Computed values

monoclinic HfTi3O8 in Cm, No. 8, at 10 GPa by RPBE → theoretical Eg^dir 2.883 eV
pilsenite (Bi4Te3) in R-3m, +3% biaxial strain in the (0001) plane, other dimensions held by GFN1-xTB (tight binding) → strain-induced change in total energy 23.73 meV atom⁻¹, mean biaxial stress (tension positive) 3.678 GPa